We ran r2SCAN on Mg₂Pd₄AlSn [No. 166] and found that its magnetization M is 0.0 μB/atom. When TaZnAl [No. 63] is calculated with r2SCAN, the magnetization M is 0.0 μB/atom. When Y₃VO₆ [No. 148] is calculated with r²SCAN+U+rVV10, the bulk modulus K is 161 GPa. When ZrSnO4 [Cmmm] is calculated with r²SCAN with independent particles and HSE06's gap, the Abbe number is 38.2, the polarization anisotropy of the absorption onset is 1.03 eV, the electronic contribution to the relative permittivity at the independent-particle level is 3.97, the photovoltaic efficiency limit for an absorber thickness of 500 nm is 0.0 % and the absorption coefficient at 589 nm is 0.00 per μm. We ran r2SCAN on Sr5Sn3 [P63/mcm] (wavelength: 633, thickness: 10) and found that its CIELAB b* is 5, its CIELAB chroma is 7, its solar absorptance αs (flat surface) is 58 %, its daylight transmittance at a film thickness of 10 nm is 34 %, its spectral width of the hyperbolic region is 0.00 eV and its reflectivity difference ΔR between polarisations at λ = 633 nm is 4 points. We ran r2SCAN on BaMg₂(AsO₄)₂ [No. 148] and found that its calculated bandgap energy is 4.6 eV. We ran r2SCAN on CuBS₂ [No. 122] and found that its bulk modulus K is 123 GPa. When LuFe4P2 [P42/mnm] is calculated with PBEsol (remark: the magnetic order is undecided), the magnetization M is 0.3 μB/atom.